BaPbSn₂O₆ in Pmm2; revPBE (remark: doubtful: it includes the strain energy of another functional's geometry); enthalpy of formation: -1.54 eV per atom
CaMg₂Bi₂ in P3̄m1, uniaxially strained by -4.5% along [112̄0], zero transverse strain; GW (G0W0 from PBEsol); calculated band gap: 1.11 eV